First-principles data

PET-MAD-S 1.6+D3(BJ) (machine-learned potential) run on ordered Cd0.5Zn0.5S (space group R3m, #160) finished: volume = 22 Å³/atom
PET-OMat-S (machine-learned potential) run on Co2GeSi (space group Pmn21) finished: volume = 13 Å³/atom